[PET-MAD-S 1.6+D3(BJ) (machine-learned potential)] AgRbH2Br4 in I222, #23: atomic volume = 27.0 Å^3/atom